Benchmark for aragonite-type BaCO3

### Formation energy
| source | value | notes |
|---|---|---|
| PBEsol | -2.361 eV/atom | calculated |
| BEEF-vdW | -2.331 eV/atom | calculated |
| LDA | -2.574 eV/atom | calculated |
| HSE06+D3 | -2.441 eV/atom | calculated |
| PBE+D3 | -2.348 eV/atom | calculated |
| HSE06 | -2.367 eV/atom | calculated |
| PBE | -2.273 eV/atom | calculated |
| PET-OMATPES (a learned potential that was trained on r2SCAN), at its own relaxed structure and not DFT's | -2.433 eV/atom | calculated |
| PET-OMat (a learned potential that was trained on PBE), at its own relaxed structure and not DFT's | -2.265 eV/atom | calculated |
| rev-vdW-DF2 | -2.405 eV/atom | calculated |
| HSEsol | -2.433 eV/atom | calculated |
| PBE0 | -2.382 eV/atom | calculated |
| vdW-DF3-opt2 | -2.434 eV/atom | calculated |
| vdW-DF-cx | -2.383 eV/atom | calculated |
| lab | -1213 kJ/mol, or -2.5144 eV/atom | formation enthalpy, witherite, 298 K |